With r2SCAN+rVV10, we obtain for Pb2CdO2Cl2 (C2/m) an electron mass within layers of 0.41 m_e, an electron density of states mass of 0.87 m_e, an effective density of conduction states at 300 K of 2e+19 per cm³, a distance to the next conduction band of 0.52 eV, a hole mass of 1.6 m_e and a hole mass within layers of 1.5 m_e.
Calculations on C6H7BrN2O3Pb (P21/c) with r2SCAN+rVV10 yield an electron mass within layers of 9.6 m_e, an electron density of states mass of 12 m_e, an effective density of conduction states at 300 K of 9.9e+20 per cm³, a distance to the next conduction band of 0.00 eV, a hole mass of 1.6 m_e and a hole mass within layers of 1.3 m_e.
With r2SCAN+rVV10, we obtain for HgN₂F₂ (No. 12) an electron mass within layers of 0.66 m_e, an electron density of states mass of 1.4 m_e, an effective density of conduction states at 300 K of 4.2e+19 per cm³, a distance to the next conduction band of 3.01 eV, a hole mass of 3.2 m_e and a hole mass within layers of 2.2 m_e.
With r2SCAN+rVV10, we obtain for RhSbS₄ (No. 12) an electron mass within layers of 2.0 m_e, an electron density of states mass of 4.3 m_e, an effective density of conduction states at 300 K of 2.2e+20 per cm³, a distance to the next conduction band of 0.95 eV, a hole mass of 1.4 m_e and a hole mass within layers of 1.6 m_e.